Simulation summary

ordered Sn₀.₅Ge₀.₅N(010) surface (Ima2, No. 46), 3.8 Å film; SCAN; IP: 5.2 eV
Ga₃As₂P(100) surface (I4̄m2, No. 119), 8.0 Å film; GGA-PBEsol; IP: 5.1 eV